Simulation summary

| Crystal | Space group | Functional | Volume [Å^3/atom] |
|---|---|---|---|
| Ba3La6CoCu2 intermetallic | P-31m | PET-OMat-S (machine-learned potential) | 39.1 |